Calculations on a neutral scandium-on-selenium antisite in YScSe₂ (space group P3̄m1) (supercell size: 36 atoms, reference: pure elements) with r²SCAN+SOC (remark: doubtful: it includes the strain energy of another functional's geometry) yield a defect formation energy of 7.43 eV. With HSE06, we obtain for a neutral palladium-site vacancy (14-fold site) in Zr₃Pd₂Zn (space group P4mm) (supercell size: 24 atoms, reference: pure elements) (remark: doubtful: it includes the strain energy of another functional's geometry) a defect formation energy of 2.38 eV. Calculations on a neutral yttrium-site vacancy in YZnIn₆ (space group P4/mmm) (supercell size: 32 atoms, reference: pure elements) with r2SCAN yield a defect formation energy of 2.18 eV. With rVV10, we obtain for neutral lithium in an interstitial position in ordered PtS₀.₈Se₁.₂ (space group P3m1) (supercell size: 60 atoms, reference: pure elements) a defect formation energy of -1.10 eV. With PBEsol, we obtain for a neutral aluminum-site vacancy (site 2 of 3) in Ba₂Ag₃ZnAl₄ (space group P4̄m2) (supercell size: 40 atoms, reference: pure elements) a defect formation energy of 0.99 eV. With r2SCAN, we obtain for a neutral indium-on-thallium antisite in RbTlIn₂I₄ (space group P2/m) (supercell size: 32 atoms, reference: pure elements) a defect formation energy of 0.51 eV. Calculations on a neutral nickel-site vacancy (next to 2 Ni, 2 Pd and 6 Si) in PdNi₇Ge₂Si₆ (space group Pm) (supercell size: 32 atoms, reference: pure elements) with HSE06 (remark: doubtful: it includes the strain energy of another functional's geometry) yield a defect formation energy of 2.41 eV. With BEEF-vdW, we obtain for a neutral Pd-on-Mg antisite (8-fold site) in Mg3ZrPd4 (space group P4/mmm) (32-atom cell, from the pure elements) a defect formation energy of 0.89 eV.